Simulation summary

PbMg5Te2Se4 (space group Cm)
functional: PET-OMat-S+D3(BJ) (machine-learned potential)
volume per atom: 29.2 Å³/atom

Pd2Co3 (space group C2/m, no. 12)
functional: SevenNet-0 (machine-learned potential)
volume per atom: 13.0 Å³/atom

AgCuAu2Sn2 (space group Cmcm)
functional: PET-OMat-S (machine-learned potential)
volume per atom: 19.9 Å³/atom

CoNi2Al3 (space group Cmmm, no. 65)
functional: MEAM (force field)
volume per atom: 11.9 Å³/atom